Pd(100) homoepitaxy at 325 K and a deposition rate of 0.02 ML/s was studied in DFT-PBE, where its surface diffusion barrier on terraces equals 0.730 eV and its step-descent barrier equals 0.856 eV.